DFT results

1. ZrPt3S3Se5 [Pm], P substituting for S (next to 2 Pt and 1 Zr), 1 in 6: HSE06+D3(BJ) (remark: doubtful: it includes the strain energy of another functional's geometry) substitution energy E$_{sub}$ 1.52 eV
2. Ga$_4$N$_2$PSb [Pmm2, #25], point defect Ga$_{\mathrm{Sb}}^{0}$, 32 atoms/cell: DFT-r2SCAN avg. 1NN radial relaxation around the defect (+ outward, − inward) -0.097 Å, largest atomic shift in the host crystal 0.363 Å
3. Zr$_5$TiN$_6$ [C2/m, #12], point defect V$_{\mathrm{Zr}}^{0}$ (site 3 of 3), 36-atom simulation cell, with respect to the elemental phases: PET-MAD-S 1.6 (machine-learned potential) defect formation enthalpy ΔH$_f$ 2.92 eV
4. Ti2Sn3Se10 [P-1], Ge substituting for Sn (site 2 of 2), 1 in 6: r2SCAN+D3(BJ) substitution energy E$_{sub}$ 0.79 eV
5. orthorhombic dimolybdenum carbide, point defect O$_{\mathrm{C}}$, 1 of 8 replaced: PBEsol+DMFT maximum long-time d-shell magnetic moment in the paramagnetic phase 0.109 Bohr magnetons, maximum short-time (τ = 0) d-shell moment 1.763 Bohr magnetons
6. Zr$_2$In$_9$ [P$\bar{3}$m1, #164], point defect Nb$_{\mathrm{Zr}}$, 1 of 6 replaced: PET-OMAD-S (machine-learned potential) substitution energy E$_{sub}$ 1.46 eV
7. BaAuGe [P2$_1$3, #198]: DFT-r2SCAN cell length a 6.939 Å
8. Hf$_6$In$_2$N [P$\bar{3}$m1, #164], (0001) surface plane, 20.4 Å thick film: DFT-r2SCAN D(E) averaged from about 0.2 eV below to about 0.2 eV above E$_F$ 0.966 states/eV per atom